First-principles data

At the ωB97M-V//ωB97X-D3(BJ) level, the gas-phase dissociative ionization e⁻ + Mo(NtBu)Br → Mo(NtBu) + Br⁺ + 2 e⁻ (remark: not checked against measurements; a ground state's spin is unsure) shows an E_th (thermochemical, 0 K) of 16.02 eV.
According to B2GP-PLYP-D3(BJ)//ωB97X-D3(BJ), the gas-phase ion-pair formation e⁻ + PH2(NEtMe) → PH(NEtMe)⁺ + H⁻ + e⁻ (remark: not checked against measurements) has an E_th (thermochemical, 0 K) of 9.05 eV.